First-principles data

TaW$_4$Ti in Cmm2, #35 was studied in PBEsol (remark: without LO-TO splitting), where its top zone-centre optical mode equals 226 cm^-1.

Hf2Ta3N4 in P-3m1 was studied in PBEsol, where its formation enthalpy equals -1.4 eV per atom.

Within r²SCAN, CsBe$_4$As$_3$ in P4/mmm, #123 (remark: without LO-TO splitting) is found to have a top zone-centre optical mode of 555 cm^-1.

Within HSE06, Cd$_3$Ir$_2$Ag in P4/mmm, #123 (remark: without LO-TO splitting) is found to have a top zone-centre optical mode of 182 cm^-1.

Within Stillinger-Weber (force field), Hg4S3Te in P-4m2 is found to have a frequency of the lowest Γ-point optical mode (negative values denote imaginary frequencies) of 43.37 cm^-1.

Within HSE06, Bi2S3 in P21/m (on the lattice of Bi2Se3) is found to have a calculated lowest direct band-gap energy E$_{dir}$ of 1.942 eV. In experiments on Bi2S3 (Pnma), the smallest direct gap is 1.7 eV (electrodeposited film).

Cs$_2$SiAs$_2$ in Ibam, #72 was studied in r2SCAN+D4, where its calculated bandgap equals 1.4 eV.

Within PET-MAD-S 1.6 (machine-learned potential), IrSbTe in Pca2$_1$, #29 is found to have an average volume per atom of 23 Å³/atom.